Compound; Space group; System; Method; Distance from the Au atom to its nearest neighbour, N (charge +4) [Å]; Displacement of the Au atom from the lattice site (charge +4) [Å]; Distance from the Au atom to its nearest neighbour, N (charge +3) [Å]; Displacement of the Au atom from the lattice site (charge +3) [Å]; Distance from the Au atom to its nearest neighbour, N (charge -1) [Å]; Displacement of the Au atom from the lattice site (charge -1) [Å]
YAl3N4; Cm; Au on Al's site, an ordered alloy, on the 2a site with 4 N neighbours at a mean 1.96 Å; r2SCAN meta-GGA; 2.03; 0.91; 2.09; 0.59; 2.15; 0.63